We ran HSE06 on r2SCAN geometries on a Zn atom (bonded to 4 O at 1.91 to 2.03 Å) in amorphous InGaZnO4 (defect-free, quenched sample 4) (remark: such values missed their lab check; a learned potential made the glass) and found that its ⁶⁷Zn NQCC (C_Q) is 17.0 MHz.